Computed values

A neutral S-on-Ag antisite in AgMnTiS4 (space group Imma) (28-atom cell, from the pure elements) was studied in SevenNet-0 (machine-learned potential), where its energy of formation equals 1.05 eV.

Within r²SCAN+rVV10, Au substituting for Pt in BaPtSi3 (space group I4mm) (1 in 5) is found to have an energy of substitution of 1.20 eV.

Mo$_3$VTe$_2$Se$_6$ (space group Pm) was studied in rev-vdW-DF2, where its D(E) averaged from about 0.4 eV below to about 0.4 eV above E$_F$ equals 0.438 states/eV per atom.

The neutral point defect V$_\text{Be}$ (site 2 of 3) in Be$_3$HgZn$_2$Te$_6$ (space group P3m1) (36-atom cell, μ$_i$ = μ$_i$(pure element)) was studied in SevenNet-l3i5 (machine-learned potential), where its energy of formation equals 1.06 eV.

A neutral Co vacancy (next to 12 Ni) in Co3Ni7 (space group C2/m) (30-atom cell, Ni-rich) was studied in MACE-MPA-0 (machine-learned potential), where its energy of formation equals 1.43 eV.

VMo4Ge3 (space group I4/mcm) was studied in PET-MAD-S 1.6 (machine-learned potential), where its G$_{VRH}$ equals 115.2 GPa, its E$_{VRH}$ equals 290.0 GPa, its elastic stiffness coefficient c$_{11}$ equals 392.7 GPa, its elastic stiffness coefficient c$_{12}$ equals 131.2 GPa, its elastic stiffness coefficient c$_{13}$ equals 108.2 GPa and its elastic stiffness coefficient c$_{33}$ equals 332.1 GPa.

The (11-20) surface of RbK₃Na₂As₂ (space group No. 156) (slab thickness = 8.0 Å) was studied in r2SCAN meta-GGA, where its IP equals 2.43 eV.

Within HSE12s, Nb3Ir (space group Pm-3n) is found to have a D(E) averaged from about 0.4 eV below to about 0.4 eV above E$_F$ of 0.523 states/eV per atom.

Ge4Te3Se (space group Pm-3m) was studied in DFT-LDA, where its enthalpy of formation equals -0.13 eV/atom.

Within HSE06+D3(BJ), Cr$_2$Te$_2$BrI (space group Pmm2) is found to have a calculated band gap of 0.00 eV.

HfTiZrNi$_4$Si$_4$ (space group Imm2) was studied in PET-OMat-S (machine-learned potential), where its G$_{VRH}$ equals 101.5 GPa, its E$_{VRH}$ equals 253.8 GPa, its highest zone-center phonon frequency of the computed cell equals 417.9 cm⁻¹, its ΔH$_{mix}$ relative to Hf$_2$ZrNi$_4$Si$_4$ (Immm) and Ti$_2$ZrNi$_4$Si$_4$ (Immm) equals 4.671 meV atom⁻¹, its Voigt-Reuss-Hill Poisson ratio ν$_{VRH}$ equals 0.250 and its longitudinal sound velocity v$_l$ (polycrystalline) equals 6.465 km s⁻¹.

Pd$_5$AgAu$_2$ (space group Cmmm) was studied in r2SCAN meta-GGA, where its mean Au–neighbor distance (12 nearest neighbors) equals 2.817 Å.

SrGaF$_5$ (space group C2/c) was studied in HSE06 hybrid DFT, where its calculated band gap equals 8.25 eV.

TiVRuSn (space group F-43m) was studied in DFT (PBEsol) (remark: without LO-TO splitting), where its highest-frequency Γ mode without LO–TO splitting equals 256 cm⁻¹.

FeCoSi (010) (space group Pnma) (7.4 Å thin film) was studied in HISS, where its D(E) averaged from about 0.2 eV below to about 0.2 eV above E$_F$ equals 0.146 states/eV per atom, its electron spin polarization in an energy window around E$_F$ equals 40.16 % and its highest spin moment of any atom equals 3.252 μ_B.

Within DFT (PBEsol), RuCo$_2$Ni$_3$Al$_6$ (100) (space group P2/m) (18.1 Å thin film) is found to have a net spin moment of 0.03 μB/atom.